Simulation summary

[DFT-r2SCAN] Σ = 17 [1-10](223) symmetrical tilt boundary in diamond cubic carbon (remark: a lower structure may exist): radius of the largest interstitial hole, to the nearest nucleus = 2.01 Å
[r2SCAN+rVV10] free-standing (100) slab of tetragonal (P42/nmc) HfO2 with 8 cation layers, Miller indices referred to a 3.6 × 3.6 × 5.2 Å cell, clean surface (remark: this method missed its lab check; the film left that phase as it relaxed, and what it became depends on the search): (d_1,2 − d_bulk)/d_bulk for cation planes numbered from the surface (mean over both sides of the slab) = -34.9 %, (d_2,3 − d_bulk)/d_bulk for cation planes numbered from the surface (mean over both sides of the slab) = 38.5 %, (d_3,4 − d_bulk)/d_bulk for cation planes numbered from the surface (mean over both sides of the slab) = -26.9 %, (d_4,5 − d_bulk)/d_bulk for cation planes numbered from the surface (mean over both sides of the slab) = 32.8 %
[DFT-PBEsol] wurtzite GaN doped with 16.7% B on the cation sites, (0001) film, -3% biaxial strain, Ga40B8N48 SQS cell, homogeneous polarization switching via the h-BN-like structure (remark: not checked against measurements): polarization switching barrier = 452.5 meV per formula unit, relative energy of the reversed state (initial state = 0, dopants not redistributed) = 4.9 meV per formula unit
[r2SCAN+rVV10] adsorbed H2Se on alpha-cristobalite SiO2(101), 4.9 single SiOH/nm², molecular adsorption, coverage 0.61 nm⁻²: shortest donor-H-to-acceptor distance in O-H···Se hydrogen bonds from the surface = 2.49 Å, largest-magnitude change in Se-H bond length on adsorption (signed) = 0.004 Å